Calculations on monoclinic CdTa2O6 (cadmium metatantalate) (C2/m) with DFT-r2SCAN yield an average Cd-site bond length (6 nearest neighbors) of 2.341 Å.